Calculated properties

At the r²SCAN level, the 11 O atoms (those within 4 Å of the defect) at interstitial H (charge -1; as H on metal; nearest metals Zn at 1.6 Å, In at 1.8 Å, Zn at 3.0 Å, Ga at 3.2 Å and In at 3.3 Å) in amorphous InGaZnO4 quenched at 270 K/ps (remark: not checked against measurements; a learned potential made the glass; usually not the lowest form at this charge; includes a lasting rearrangement of the glass; without the cell's charged background, about 0.2 eV higher per unit of positive charge) shows an average O 1s XPS binding-energy shift (initial-state approximation, referenced to the same atoms without the defect) of -0.12 eV.